First-principles data

orthorhombic IrV (space group Pmma)
functional: PBE
largest local moment: 0.34 μ_B
saturation magnetisation μ_0M_s: 0.16 T
unsigned degree of spin polarisation at E_F: 13 %
energy change from FM to the most stable non-FM ordering: 0.0 meV per magnetic atom

monoclinic Fe2NiSi2 (space group C2/m)
functional: r2SCAN
largest local moment: 2.85 μ_B
saturation magnetisation μ_0M_s: 0.00 T
unsigned degree of spin polarisation at E_F: 0.0 %
energy change from FM to the most stable non-FM ordering: -26 meV per magnetic atom

rhombohedral AlCr3Fe4O12 (space group R32)
functional: r²SCAN+U
largest local moment: 3.92 μ_B
saturation magnetisation μ_0M_s: 0.00 T
energy change from FM to the most stable non-FM ordering: -170 meV per magnetic atom

hexagonal MgMnTe3V (space group P-6m2)
functional: r²SCAN+rVV10
largest local moment: 4.43 μ_B
saturation magnetisation μ_0M_s: 0.00 T
energy change from FM to the most stable non-FM ordering: -123 meV per magnetic atom

CsFeCr4Se8 (space group C2/m)
functional: r2SCAN
remark: the magnetic order is undecided
largest local moment: 3.65 μ_B
saturation magnetisation μ_0M_s: 0.00 T
unsigned degree of spin polarisation at E_F: 0.0 %
energy change from FM to the most stable non-FM ordering: -11.5 meV per magnetic atom

monoclinic Fe6K2O9 (space group C2)
functional: r²SCAN+U
largest local moment: 3.59 μ_B
saturation magnetisation μ_0M_s: 0.00 T
energy change from FM to the most stable non-FM ordering: -244 meV per magnetic atom

monoclinic CoF2O5V2 (space group C2/m)
functional: r²SCAN+U
largest local moment: 2.57 μ_B
saturation magnetisation μ_0M_s: 0.00 T
energy change from FM to the most stable non-FM ordering: -0.8 meV per magnetic atom

rhombohedral Fe3NiSi4 (space group R3)
functional: r2SCAN
largest local moment: 0.76 μ_B
saturation magnetisation μ_0M_s: 0.29 T
unsigned degree of spin polarisation at E_F: 51 %
energy change from FM to the most stable non-FM ordering: 20 meV per magnetic atom

rhombohedral As2Np3Pd2Te (space group R-3m)
functional: PBE
largest local moment: 3.87 μ_B
saturation magnetisation μ_0M_s: 0.81 T
unsigned degree of spin polarisation at E_F: 95 %
energy change from FM to the most stable non-FM ordering: 22 meV per magnetic atom

rhombohedral BiFeO3 (space group R3c)
functional: PBE
largest local moment: 3.48 μ_B
saturation magnetisation μ_0M_s: 0.00 T
energy change from FM to the most stable non-FM ordering: -362 meV per magnetic atom
experiment: ordered moment 3.7 μB (perovskite, for Fe, neutron diffraction); BiFeO3 (R3c): saturation magnetisation 0.01488 T (film, 298 K, weak ferromagnetism, maximum field 2387 kA/m)

Tl2CoI4 (space group P21)
functional: r²SCAN+U+rVV10
largest local moment: 2.58 μ_B
saturation magnetisation μ_0M_s: 0.00 T
energy change from FM to the most stable non-FM ordering: -2 meV per magnetic atom

trigonal Cr3CsO8 (space group P-3)
functional: r2SCAN
remark: the magnetic order is undecided
largest local moment: 2.25 μ_B
saturation magnetisation μ_0M_s: 0.18 T
energy change from FM to the most stable non-FM ordering: 0.0 meV per magnetic atom